DFT results

LiTiP₂O₇ (lithium titanium pyrophosphate) [P2₁, no. 4], neutral V_O center (site 6 of 7), periodic cell with 44 atoms by r2SCAN+rVV10 => total spin moment m_s of the cell 4 Bohr magnetons, maximum site-projected spin moment 0.771 Bohr magnetons
Cr3 Rh7 [C2/m, no. 12] by DFT-PBEsol (remark: not the ground state) => formation enthalpy -0.08 eV/atom
Ca3 Cu1 Rh1 (001) surface [Pmmn, no. 59], 12.9 Å thick layer by hybrid DFT (HSE06) => work function φ 3.13 eV
Au2 Se4 Si1 Sr1 (100) surface [I222, no. 23], 6.6 Å thick layer by hybrid DFT (HSE06) => specific surface energy 0.25 J/m2
Sb₂OS₂ (antimony oxysulfide) [Cmc2₁, no. 36], (110) face, 14.8 Å thick layer by DFT (r2SCAN) => calculated bandgap 1.83 eV
Ru6 Si1 V5 (010) surface [Cmmm, no. 65], 19.0 Å thick layer by hybrid DFT (HSE06) (remark: doubtful: it includes the strain energy of another functional's geometry) => specific surface energy 2.71 J/m2
Al6 As6 Bi1 Ga1 In1 Sb1 [Cm, no. 8] by PET-MAD-S 1.6 (machine-learned potential) => formation enthalpy -0.39 eV/atom
Ag1 Cu2 O4 [C2/c, no. 15], Zn_Cu center, 1/8 substitution by N12 (remark: doubtful: it includes the strain energy of another functional's geometry) => energy of substitution -0.87 eV